According to PBEsol, monoclinic CGeSi₂Sn (space group No. 8) (remark: doubtful: the cell and its end members may not have kept one structure) has an alloy formation enthalpy from the Cm parent compounds SnGe₂Si₂ and SnC₂Si₂ of 81.21 meV atom⁻¹.
According to MS2, Sn2GeC3Si4 (space group Cm) (remark: doubtful: it includes the strain energy of another functional's geometry) has an alloy formation enthalpy from the Cm parent compounds SnGe₂Si₂ and SnC₂Si₂ of -93.16 meV atom⁻¹.
According to LDA, Sn2Ge3CSi4 (space group Cm) (remark: doubtful: it includes the strain energy of another functional's geometry) has an alloy formation enthalpy from the Cm parent compounds SnGe₂Si₂ and SnC₂Si₂ of 105.4 meV atom⁻¹.